pristine W(110), reaction HfCl4 → HfCl3* + Cl* at a full inhibitor layer of octylphosphonic acid (bound by OctPO3H2 → PC8H18O3* + ½ H2; 5.4 per nm²), less one molecule per cell,, surface cell area 1.48 nm², p = 10 Pa by transition-state theory on rev-vdW-DF2//r²SCAN+rVV10 (remark: not checked against measurements; a structure isn't fully relaxed; an upper limit; from a constrained structure, not a true saddle; the reference layer relaxed to a lower form; the top may be a constrained point on the way into the layer; the true top may be higher; with estimated vibrations) => Arrhenius activation energy of the reaction from the adsorbed state at 250 °C 2.13 eV, base-10 logarithm of the unimolecular rate constant from the adsorbed state in s⁻¹ at 250 °C -8.9, log10 of the probability of reaction per gas-surface collision at 250 °C -23.1